r2SCAN+rVV10 run on Cu2 Mn1 Se3 Sn1 Te1 (space group No. 8) finished: Cu 3d orbital occupancy per atom = 9.8, normalized first moment of the occupied Cu 3d projected density of states about the VBM = -2.05 eV, Mn 3d orbital occupancy per atom = 5.3, normalized first moment of the occupied Mn 3d projected density of states about the VBM = -3.44 eV, Sn 5s orbital occupancy per atom = 1.4, normalized first moment of the occupied Sn 5s projected density of states about the VBM = -8.43 eV
r2SCAN+U run on manganese(IV) sulfate (space group No. 146) finished: VB effective density of states at 300 K = 1.5e+21 cm^-3, energy offset ΔE to the next same-spin valence band = 0.00 eV, energy distance to the opposite-spin VBM = 0.02 eV
r²SCAN run on Al1 P1 V6 (space group No. 200) finished: log-log slope of magnetic moment versus volume = -0.13, B = 193 GPa
r²SCAN run on Ca1 Pd3 S4 (space group No. 223) finished: bulk elastic modulus = 106 GPa
r2SCAN+rVV10 run on Cu1 Te2 Y1 (space group No. 156) finished: me* (DOS) = 1.6 m_0, conduction band effective density of states Nc at 300 K = 4.9e+19 cm^-3, energy offset of the second conduction band from the first = 1.68 eV, hole effective mass = 0.43 m_0, m*_DOS,h = 0.93 m_0, VB effective density of states at 300 K = 2.3e+19 cm^-3
r2SCAN+U+rVV10 run on Cd1 Cl8 Fe2 Rb1 (space group No. 12) finished: local magnetic moment on Fe = 3.71 Bohr magnetons
r2SCAN+rVV10 run on C10H7ClN2O2 (space group P21) finished: electric field gradient (EFG) Vzz at chlorine nuclei = 35.8 ×10²¹ V/m², ηQ(Cl) = 0.16, absolute value of the nuclear quadrupole coupling constant of chlorine = 70.8 MHz, highest Cl NQR frequency = 35.5 MHz
r2SCAN + SOC run on O5 Sr3 Ti1 (space group No. 140) finished: magnitude of the valence-band spin splitting = 0.00 meV, coefficient α of the SOC-induced valence-band spin splitting = 0.00 eV Å, conduction-band spin splitting = 0.00 meV, conduction-band spin-splitting coefficient α = 0.00 eV Å
r2SCAN+U run on Mn1 O8 Sb1 V2 (space group No. 65) finished: absolute value of the nuclear quadrupole coupling constant of vanadium = 6.06 MHz, highest V NQR frequency = 1.20 MHz, electric field gradient (EFG) Vzz at antimony nuclei = -7.90 ×10²¹ V/m², ηQ(Sb) = 0.43, absolute value of the nuclear quadrupole coupling constant of antimony = 104 MHz, highest Sb NQR frequency = 30.1 MHz
r²SCAN run on CuPt-ordered GaAlAs2 (space group R3m) finished: rate of change of the band gap with pressure = 82.6 meV/GPa, computed change in band gap per unit volumetric strain = -6.13 eV, computed dE_g^dir/d ln V = -6.13 eV, B = 74.2 GPa
r2SCAN+rVV10 run on CdIBr (space group P3m1) finished: electric field gradient (EFG) Vzz at cadmium nuclei = 0.66 ×10²¹ V/m², ηQ(Cd) = 0.00, electric field gradient (EFG) Vzz at iodine nuclei = 1.29 ×10²¹ V/m², ηQ(I) = 0.00, absolute value of the nuclear quadrupole coupling constant of iodine = 21.4 MHz, highest I NQR frequency = 6.42 MHz
r²SCAN run on Ag1 Ga5 In1 (space group No. 123) finished: shear modulus G = 6.5 GPa, E = 18.8 GPa, Poisson's ratio = 0.44, calculated density = 6.88 g/cm3, B = 54.6 GPa, A^U = 2.8
r²SCAN run on TaMo2Cr (space group P4mm) finished: volume-normalised absorption cross-section of a small spherical particle in water over 400–700 nm = 9.3 μm²/μm³, volume-normalised absorption cross-section of a small spherical particle in water over 700–1350 nm = 4.0 μm²/μm³
r²SCAN run on Ni7 Pt5 (space group No. 21) finished: abs(m_spin) on Pt (SOC) = 0.24 Bohr magnetons, total spin moment (SOC included) = 6.99 μB per formula unit
r2SCAN+rVV10 run on Ba5 Rh1 Sb2 (space group No. 55) finished: plasma frequency = 1.44 eV, RMS Fermi velocity = 4.07 ×10⁵ m/s, bulk resistivity × electron mean free path = 98.0 ×10⁻¹⁶ Ω m², lowest plasma frequency ωp = 0.39 eV, largest principal value of ωp = 2.09 eV, ρλ along the most favorable axis = 46.0 ×10⁻¹⁶ Ω m²
r2SCAN+rVV10 run on Ba5 Br5 Ga1 (space group No. 12) finished: ε2 at 3 eV excluding the intraband (Drude) term = 1.9, ε2 at 5 eV excluding the intraband (Drude) term = 1.8
r²SCAN run on Cu1 Fr2 H3 (space group No. 15) finished: average atomic basin volume of francium from Bader analysis = 45.1 Å3, average atomic basin volume of copper from Bader analysis = 19.8 Å3, average atomic basin volume of hydrogen from Bader analysis = 14.5 Å3
r²SCAN run on Fe1 Ga1 Mn1 Rh1 (space group No. 115) finished: mean atoms-in-molecules (AIM) charge on Mn = 0.65 e, mean atoms-in-molecules (AIM) charge on Fe = 0.13 e, mean atoms-in-molecules (AIM) charge on Rh = -0.98 e, mean atoms-in-molecules (AIM) charge on Ga = 0.20 e
r²SCAN run on Cu1 La2 Zn2 (space group No. 12) finished: elastic tensor component C11 = 71.9 GPa, elastic tensor component C12 = 41.0 GPa, elastic tensor component C13 = 35.4 GPa, elastic tensor component C22 = 95.4 GPa, elastic tensor component C23 = 34.8 GPa, elastic tensor component C33 = 83.2 GPa
r²SCAN run on Ba2PtSn2 (space group C2/m) finished: Re(ε) at 633 nm = 3.5, absorptive part ε2 of the complex permittivity for 633 nm light = 11
r²SCAN run on Ga2 Pt8 Sb1 (space group No. 12) finished: Pt 5d PDOS at EF (states/eV/Pt atom) = 0.42, Ga 4s PDOS at EF (states/eV/Ga atom) = 0.064, Ga 4p PDOS at EF (states/eV/Ga atom) = 0.24, Sb 5s PDOS at EF (states/eV/Sb atom) = 0.10, Sb 5p PDOS at EF (states/eV/Sb atom) = 0.29
r2SCAN+rVV10 run on Mg2InBi (space group P21/m) finished: unscreened Drude plasma frequency ħω_p = 3.91 eV, lowest of the three principal unscreened plasma energies = 3.46 eV, lowest plasmon excitation energy = 12.34 eV, solar absorptivity of the opaque material = 36 %, daylight transmission at 10 nm thickness = 12 %, hyperbolic bandwidth = 0.00 eV
r2SCAN+U run on NaSn2MoF8 (space group P-1) finished: electron effective mass m* = 0.80 m_0
r2SCAN+U run on K2FePu3O12 (space group C2/m) finished: atomic volume = 15.7 Å³/atom
r2SCAN+rVV10 shifted to the HSE06 gap run on Br6 Np1 Sb1 (space group No. 5) finished: long-wavelength limit of the optical refractive index n∞ = 2.05, ε∞ = 4.19, index of refraction n for 589 nm light = 2.13, long-wavelength birefringence = 0.076, birefringence Δn at 589 nm = 0.091, Abbe number = 18
r²SCAN run on Ag1 Cd1 O4 V1 (space group No. 62) finished: elastic tensor component C44 = 28.1 GPa, elastic tensor component C55 = 32.9 GPa, elastic tensor component C66 = 31.0 GPa
r2SCAN+U run on Cr1 Mn3 Ni2 O24 P6 (space group No. 1) finished: electron m* at 2° relative to [11−1] = 0.71 m_0, effective mass of electrons in the [1−11] direction = 1.3 m_0
r2SCAN+rVV10 run on Cs1 P1 Pd1 S4 (space group No. 140) finished: electric field gradient (EFG) Vzz at sulfur nuclei = 15.2 ×10²¹ V/m², ηQ(S) = 0.94, absolute value of the nuclear quadrupole coupling constant of sulfur = 25.5 MHz, highest S NQR frequency = 14.5 MHz
r2SCAN+rVV10 shifted to the HSE06 gap run on RbKCeBr6 (space group P-31c) finished: long-wavelength limit of the optical refractive index n∞ = 1.77, ε∞ = 3.13, index of refraction n for 589 nm light = 1.87, long-wavelength birefringence = 0.001, birefringence Δn at 589 nm = 0.005, direct optical absorption onset E_onset at 1 μm⁻¹ = 2.81 eV
r2SCAN+rVV10 run on C20H32CoN6O12 (space group No. 2) finished: local magnetic moment on Co = 2.58 Bohr magnetons
r²SCAN run on C2 S1 Ti3 (space group No. 194) (remark: metallic, and in good metals electrons carry most of the heat) finished: B/G = 1.34, P-wave velocity VP = 9.37 km s⁻¹, transverse sound velocity = 5.74 km s⁻¹, average sound speed v_avg = 6.33 km s⁻¹, Debye temperature = 831 K, minimum phonon thermal conductivity = 2.3 W m-1 K-1
r²SCAN run on Ba2 N3 V1 (space group No. 63) finished: energy above the convex hull = 66 meV atom⁻¹, energy of cohesion = 5.09 eV per atom, calculated density = 5.34 g/cm3